Computed values

According to DFT-r2SCAN, TiGeO4 (space group #109) (temperature: 300, carriers: electrons, doping: 19) has a thermoelectric power factor (PF) anisotropy ratio, best/worst axis, with electron doping optimised for the best axis (AMSET, T = 300 K) of 3.0, a peak dimensionless figure of merit for electron carriers at room temperature with an assumed phonon thermal conductivity κph of 0.19, an electron deformation potential of 2.0 eV, an ε∞ used in AMSET of 5.6 and a relative permittivity εr (static, AMSET input) of 156.7.
According to DFT-r2SCAN, CsLi2Sb (space group #59) (temperature: 300, carriers: electrons, doping: 19) has a thermoelectric power factor (PF) anisotropy ratio, best/worst axis, with electron doping optimised for the best axis (AMSET, T = 300 K) of 1.7, a peak dimensionless figure of merit for electron carriers at room temperature with an assumed phonon thermal conductivity κph of 0.12, an electron deformation potential of 2.3 eV and an ε∞ used in AMSET of 5.7.